Computed values

- SnIn2Pd2RhY3 (space group Cm): DFT-r2SCAN density of electronic states g(E) within roughly 0.4 eV on either side of the Fermi level 0.607 states/eV per atom
- (110)-oriented Ag5Sc4Mg surface (space group P4/mmm), 9.4 Å film: DFT-r2SCAN E_surf 1.15 J m⁻²
- Mg2La8In (space group C2/m): rMS-RPBEl density of electronic states g(E) within roughly 0.4 eV on either side of the Fermi level 1.131 states/eV per atom
- bismuth oxyselenide (space group I4/mmm), Si replacing O, 1 in 10: DFT-PBEsol calculated widest band gap in the vicinity of the Fermi level 0.210 eV, calculated occupied-unoccupied gap 0.000 eV
- Y5AuCu4 (space group P4/mmm): DFT-HSE06 calculated VBM–CBM gap 0.00 eV
- V2MgO2F8 (space group C2/m), 2D sheet, 3 layers: r2SCAN+rVV10 ionization potential (IP) 10.20 eV
- Sc3MgS (space group Pm-3m): DFT-HSE06 bulk modulus B_0 74 GPa
- (110)-oriented NiIrY2 surface (space group Amm2), 8.4 Å film: DFT-r2SCAN average nearest-neighbor distance 2.650 Å, z_max − z_min of the slab's atomic positions 6.834 Å, minimum interatomic distance 2.478 Å
- (010)-oriented GaInBP3 surface (space group Cm), 7.3 Å film: DFT-PBEsol conduction band minimum below the vacuum level 4.57 eV
- FrGaSSe (space group P-1), (100) surface, 11.1 Å film: DFT-HSE06 ionization potential (IP) 5.75 eV
- Sn3Ti3ZrHf2 (space group Amm2): DFT-r2SCAN mean Hf–neighbor distance (11 nearest neighbors) 3.117 Å
- GaCo6MgC2 (space group Fm-3m): PBEsol+DMFT maximum long-time d-shell magnetic moment in the paramagnetic phase 0.318 μB, instantaneous d-shell moment (maximum over sites) 1.443 μB
- VNb3Te8, Sb replacing Te (next to 2 Nb and 1 V) in a sheet, 12.5% Sb: DFT-HSE06 (remark: not the ground state; doubtful: this k-mesh is coarse for a metal) work function 4.87 eV
- Tl2MoNaF6 (space group Fm-3m), Sn replacing Tl, 1 in 8: DFT-PBEsol (remark: doubtful: the moment doesn't fit the electron count, so bands are partly filled on this k-mesh) M_tot per cell 12.03 μB, largest local spin magnetic moment μ_spin 1.879 μB
- ferroelectric lithium niobate (space group R3c), Ca replacing Nb, 1 in 8: r2SCAN+SOC M_tot per cell 3 μB, largest local spin magnetic moment μ_spin 0.680 μB, magnitude of the largest atomic orbital magnetic moment 0.002 μB
- (311)-oriented L12 Cu3Pt surface, 6.6 Å film: PET-MAD-S 1.6 (machine-learned potential) E_surf 2.01 J m⁻²